With DFT (r2SCAN), we obtain for interstitial Mg in amorphous WSi$_2$ (seeded in the largest open-volume sites and relaxed, site-averaged) (remark: this method missed its lab check; a learned potential made the glass; other atoms move most in some hops; single hops understate the barrier to diffusion) a lowest hopping barrier (single jump) of 1.17 eV and a solution energy at the saddle point of the lowest-barrier hop, relative to bulk Mg of 1.16 eV. Calculations on interstitial Nb in amorphous Cu$_{50}$Zr$_{50}$ (seeded in the largest open-volume sites and relaxed, site-averaged) with RPBE on r²SCAN geometries (remark: the same calculation in r2SCAN missed its lab check; a learned potential made the glass; other atoms move most in some hops; single hops understate the barrier to diffusion) yield a lowest hopping barrier (single jump) of 0.69 eV. Calculations on interstitial Pt in amorphous Ru$_{80}$P$_{20}$ (seeded in the largest open-volume sites and relaxed, site-averaged) with PBEsol on r²SCAN geometries (remark: the same calculation in r2SCAN missed its lab check; a learned potential made the glass; single hops understate the barrier to diffusion) yield a lowest hopping barrier (single jump) of 1.31 eV. With RPBE on r²SCAN geometries, we obtain for interstitial Bi in amorphous Ta$_2$N (seeded in the largest open-volume sites and relaxed, site-averaged) (remark: the same calculation in r2SCAN missed its lab check; a learned potential made the glass; single hops understate the barrier to diffusion) a lowest hopping barrier (single jump) of 2.54 eV.